Simulation summary

Task: estimate the RPBE at r²SCAN's lattice result for a pair made of antisite arsenic on the boron sublattice and an interstitial hydrogen atom in cubic boron arsenide [F-43m] (trigonal C_3v center, charge q = -1).
Answer: H-As bond distance at the defect in the 64-site cell with one k-point 1.621 Å

Q: What does HSE06 at r²SCAN's lattice give for a vacancy of In next to interstitial H in CuAu-I ordered InGaAs2 [P-4m2] (In and Ga in alternate (001) planes (the real alloy is mostly random), charge -2, Cs symmetry)?
A: The H-As bond distance at the defect in the 64-site cell with one k-point is 1.512 Å.